formula, space group, method, average atomic basin volume of niobium from Bader analysis [Å^3], average atomic basin volume of tungsten from Bader analysis [Å^3], average atomic basin volume of molybdenum from Bader analysis [Å^3]
NbWMo2, Immm, r2SCAN, 14.1, 18.1, 16.4